wurtzite AlN with 8.33% B on the cation sublattice, (0001) film at 0% biaxial strain, one quasi-random Al44B4N48 cell, single domain
functional: DFT-PBEsol
remark: not checked against measurements
elastic constant C11: 395 GPa
elastic constant C12: 140 GPa
elastic constant C13: 112 GPa
elastic constant C33: 367 GPa
elastic constant C44: 117 GPa

polar Pca2₁ ZrO2 with cation-site fractions of 6.25% Gd and 6.25% Ta, stress-free, one quasi-random Zr28Gd2Ta2O64 cell, single domain, axis 1 the long one and 3 along the polarization as counted from fluorite
functional: DFT (LDA)
remark: not checked against measurements
elastic constant C11: 391 GPa
elastic constant C22: 387 GPa
elastic constant C33: 362 GPa
elastic constant C23: 132 GPa
elastic constant C13: 128 GPa
elastic constant C12: 163 GPa

HfO2:Ti (Pca2₁, Ti on 12.5% of cation sites), (111) film at 0% biaxial strain, one quasi-random Hf28Ti4O64 cell, single domain, axis 1 the long one and 3 along the polarization as counted from fluorite
functional: r2SCAN+rVV10
remark: not checked against measurements
elastic constant C11: 335 GPa
elastic constant C22: 401 GPa
elastic constant C33: 390 GPa
elastic constant C23: 120 GPa
elastic constant C13: 82 GPa
elastic constant C12: 122 GPa

Mg/Ti co-substituted wurtzite Al0.67Sc0.33N with cation-site fractions of 8.33% Mg and 8.33% Ti, stress-free, one quasi-random Al24Sc16Ti4Mg4N48 cell, single domain
functional: DFT-HSE06
remark: not checked against measurements
elastic constant C11: 292 GPa
elastic constant C12: 151 GPa
elastic constant C13: 134 GPa
elastic constant C33: 148 GPa
elastic constant C44: 106 GPa

Pca21-phase Hf0.5Zr0.5O2 doped with 12.5% Y and 6.25% Ge (cation-site basis) and containing 3.12% compensating O vacancies (O-site basis), stress-free, one quasi-random Hf13Zr13Y4Ge2O62 cell, single domain, axis 1 the long one and 3 along the polarization as counted from fluorite
functional: DFT (LDA)
remark: not checked against measurements
elastic constant C11: 335 GPa
elastic constant C22: 377 GPa
elastic constant C33: 342 GPa
elastic constant C23: 123 GPa
elastic constant C13: 104 GPa
elastic constant C12: 137 GPa

polar orthorhombic (Pca21) ZrO2 with uncompensated vacancies on 1.56% of the O sites, (111) film at +2% biaxial strain, Zr32O63 cell, single domain, axis 1 the long one and 3 along the polarization as counted from fluorite
functional: DFT-PBEsol
remark: not checked against measurements
elastic constant C11: 302 GPa
elastic constant C22: 351 GPa
elastic constant C33: 341 GPa
elastic constant C23: 109 GPa
elastic constant C13: 85 GPa
elastic constant C12: 110 GPa

wurtzite AlN with 16.7% Dy on the cation sublattice, stress-free, one quasi-random Al40Dy8N48 cell, single domain
functional: DFT-PBEsol
remark: not checked against measurements
elastic constant C11: 299 GPa
elastic constant C12: 134 GPa
elastic constant C13: 117 GPa
elastic constant C33: 271 GPa
elastic constant C44: 88 GPa

polar Pca2₁ HfO2 with cation-site fractions of 6.25% Sc and 6.25% Nb, stress-free, one quasi-random Hf28Sc2Nb2O64 cell, single domain, axis 1 the long one and 3 along the polarization as counted from fluorite
functional: DFT (LDA)
remark: not checked against measurements
elastic constant C11: 421 GPa
elastic constant C22: 412 GPa
elastic constant C33: 397 GPa
elastic constant C23: 138 GPa
elastic constant C13: 131 GPa
elastic constant C12: 168 GPa

polar Pca2₁ ZrO2 with cation-site fractions of 3.12% In and 3.12% Nb, stress-free, one quasi-random Zr30InNbO64 cell, single domain, axis 1 the long one and 3 along the polarization as counted from fluorite
functional: DFT (LDA)
remark: not checked against measurements
elastic constant C11: 393 GPa
elastic constant C22: 389 GPa
elastic constant C33: 369 GPa
elastic constant C23: 132 GPa
elastic constant C13: 125 GPa
elastic constant C12: 162 GPa

wurtzite Al0.75Sc0.25N with Zr on 6.25% of the cation sites and compensating vacancies on 2.08% of the cation sites, (0001) film at 0% biaxial strain, one quasi-random Al32Sc12Zr3N48 cell, single domain
functional: DFT-PBEsol
remark: not checked against measurements
elastic constant C11: 286 GPa
elastic constant C12: 150 GPa
elastic constant C13: 126 GPa
elastic constant C33: 193 GPa
elastic constant C44: 100 GPa

wurtzite GaN with Gd on 8.33% of the cation sites, (0001) film at -1% biaxial strain, one quasi-random Ga44Gd4N48 cell, single domain
functional: DFT (LDA)
remark: not checked against measurements
elastic constant C11: 334 GPa
elastic constant C12: 150 GPa
elastic constant C13: 118 GPa
elastic constant C33: 355 GPa
elastic constant C44: 81 GPa

wurtzite GaN with 20.8% Sc on the cation sublattice, stress-free, one quasi-random Ga38Sc10N48 cell, single domain
functional: DFT-PBEsol
remark: not checked against measurements
elastic constant C11: 294 GPa
elastic constant C12: 133 GPa
elastic constant C13: 113 GPa
elastic constant C33: 278 GPa
elastic constant C44: 76 GPa

B/Lu co-substituted wurtzite AlN with cation-site fractions of 8.33% B and 8.33% Lu, stress-free, one quasi-random Al40B4Lu4N48 cell, single domain
functional: r2SCAN+rVV10
remark: not checked against measurements
elastic constant C11: 359 GPa
elastic constant C12: 137 GPa
elastic constant C13: 122 GPa
elastic constant C33: 341 GPa
elastic constant C44: 108 GPa

polar orthorhombic (Pca21) ZrO2 with Ce on 3.12% of the cation sites, stress-free, one quasi-random Zr31CeO64 cell, single domain, axis 1 the long one and 3 along the polarization as counted from fluorite
functional: DFT-r2SCAN
remark: not checked against measurements
elastic constant C11: 349 GPa
elastic constant C22: 384 GPa
elastic constant C33: 376 GPa
elastic constant C23: 127 GPa
elastic constant C13: 103 GPa
elastic constant C12: 136 GPa

w-GaN with mutually compensating cation and nitrogen vacancies (2.08% and 2.08% of the respective sublattices), stress-free, Ga47N47 cell, single domain
functional: DFT-PBEsol
remark: the gap is narrow, which makes responses unsure
elastic constant C11: 312 GPa
elastic constant C12: 117 GPa
elastic constant C13: 85 GPa
elastic constant C33: 343 GPa
elastic constant C44: 82 GPa

polar Pca2₁ ZrO2 with cation-site fractions of 12.5% Lu and 12.5% Nb, stress-free, one quasi-random Zr24Lu4Nb4O64 cell, single domain, axis 1 the long one and 3 along the polarization as counted from fluorite
functional: DFT-r2SCAN
remark: not checked against measurements
elastic constant C11: 302 GPa
elastic constant C22: 363 GPa
elastic constant C33: 359 GPa
elastic constant C23: 115 GPa
elastic constant C13: 83 GPa
elastic constant C12: 110 GPa

polar Pca2₁ HfO2 with cation-site fractions of 6.25% Si and 6.25% Ce, stress-free, one quasi-random Hf28Si2Ce2O64 cell, single domain, axis 1 the long one and 3 along the polarization as counted from fluorite
functional: DFT (LDA)
remark: not checked against measurements
elastic constant C11: 337 GPa
elastic constant C22: 353 GPa
elastic constant C33: 355 GPa
elastic constant C23: 119 GPa
elastic constant C13: 116 GPa
elastic constant C12: 131 GPa

polar orthorhombic (Pca21) Hf0.5Zr0.5O2 with Sr on 3.12% of the cation sites and compensating vacancies on 1.56% of the O sites, (111) film at +3% biaxial strain, one quasi-random Zr16Hf15SrO63 cell, single domain, axis 1 the long one and 3 along the polarization as counted from fluorite
functional: DFT-PBEsol
remark: not checked against measurements
elastic constant C11: 222 GPa
elastic constant C22: 337 GPa
elastic constant C33: 342 GPa
elastic constant C23: 101 GPa
elastic constant C13: 60 GPa
elastic constant C12: 83 GPa

wurtzite AlN with Sr on 4.17% of the cation sites and Sn on 4.17% of the cation sites, stress-free, one quasi-random Al44Sr2Sn2N48 cell, single domain
functional: DFT-PBEsol
remark: not checked against measurements
elastic constant C11: 337 GPa
elastic constant C12: 130 GPa
elastic constant C13: 107 GPa
elastic constant C33: 319 GPa
elastic constant C44: 98 GPa

wurtzite AlN with 4.17% Fe on the cation sublattice, stress-free, one quasi-random Al46Fe2N48 cell, single domain
functional: r2SCAN+rVV10
remark: not checked against measurements
elastic constant C11: 400 GPa
elastic constant C12: 141 GPa
elastic constant C13: 110 GPa
elastic constant C33: 378 GPa
elastic constant C44: 119 GPa

wurtzite Al0.75Sc0.25N with hafnium substituted on 6.25% of cation sites and a compensating cation-vacancy concentration of 2.08% of cation sites, (0001) film at +2% biaxial strain, one quasi-random Al32Sc12Hf3N48 cell, single domain
functional: r2SCAN+rVV10
remark: not checked against measurements
elastic constant C11: 288 GPa
elastic constant C12: 138 GPa
elastic constant C13: 126 GPa
elastic constant C33: 173 GPa
elastic constant C44: 120 GPa

wurtzite Al0.67Sc0.33N with 4.17% In on the cation sublattice, stress-free, one quasi-random Al30Sc16In2N48 cell, single domain
functional: DFT-HSE06
remark: not checked against measurements
elastic constant C11: 308 GPa
elastic constant C12: 148 GPa
elastic constant C13: 132 GPa
elastic constant C33: 207 GPa
elastic constant C44: 101 GPa

wurtzite Al0.67Sc0.33N with 16.7% Ga on the cation sublattice, (0001) film at +3% biaxial strain, one quasi-random Al24Sc16Ga8N48 cell, single domain
functional: DFT (LDA)
remark: not checked against measurements
elastic constant C11: 284 GPa
elastic constant C12: 142 GPa
elastic constant C13: 132 GPa
elastic constant C33: 140 GPa
elastic constant C44: 116 GPa

wurtzite GaN with 4.17% Sb on the cation sublattice, stress-free, one quasi-random Ga46Sb2N48 cell, single domain
functional: DFT-HSE06
remark: not checked against measurements
elastic constant C11: 343 GPa
elastic constant C12: 128 GPa
elastic constant C13: 97 GPa
elastic constant C33: 370 GPa
elastic constant C44: 93 GPa